Within DFT (r2SCAN), a La-for-Ta substitution in LiNbO3-type lithium metatantalate is found to have a nearest-neighbour La–O distance, charge state -2 of 2.24 angstrom and a displacement of La from the lattice site in charge state -2 of 0.21 angstrom.
A La-for-Hf substitution in polar orthorhombic hafnium(IV) oxide (space group Pca2_1, no. 29) was studied in DFT (r2SCAN), where its nearest-neighbour La–O distance, charge state +1 equals 2.21 angstrom, its displacement of La from the lattice site in charge state +1 equals 0.25 angstrom, its nearest-neighbour La–O distance, charge state 0 equals 2.21 angstrom, its displacement of La from the lattice site in charge state 0 equals 0.13 angstrom, its nearest-neighbour La–O distance, charge state -1 equals 2.22 angstrom and its displacement of La from the lattice site in charge state -1 equals 0.14 angstrom.